A Cl–C defect pair (Cl$_\text{C}$–C$_\text{Si}$) in 4H-SiC (C at the h site, Si at the k site, total moment 1 μB for q = +2 and 0 μB for q = +1, metastable geometry for q = +2) was studied in DD-r2SCAN (remark: other motions may carry the capture; such barriers missed their lab check, and real ones can be far lower), where its Marcus-theory energy barrier to electron capture, initial charge +2 equals 0.19 eV.
Within HISS, a vacancy–F defect pair (V$_\text{Ga}$–F$_\text{O}$) in monoclinic Ga$_{2}$O$_{3}$ (mean bond lengths 1.84 Å to the 4 O neighbours of the Ga site and 1.91 Å to the 3 Ga neighbours of the O site, net magnetization 2 μB at charge 0 and 1 μB at charge -1) (remark: such barriers missed their lab check, and real ones can be far lower) is found to have a Marcus-theory energy barrier to electron capture, initial charge 0 of 0.80 eV.
Within DD-r2SCAN, a vacancy of Zr in ZrSiO4 (space group I41/amd) (net spin 1 μB at charge -1 and 0 μB at charge -2) (remark: one charge is never the lowest (negative U); the carrier changes its orbital on the way; such barriers missed their lab check, and real ones can be far lower) is found to have a Marcus-theory energy barrier to electron capture, initial charge -1 of 2.46 eV and a Marcus activation energy for hole capture by the defect in charge state -2 of 0.08 eV.
Within HISS, a substitutional Pd impurity at the Zr site in monoclinic ZrO$_{2}$ (net magnetization 0 μB (q = 0), 1 μB (q = -1)) (remark: such barriers missed their lab check, and real ones can be far lower) is found to have a Marcus-theory energy barrier to electron capture, initial charge 0 of 0.87 eV.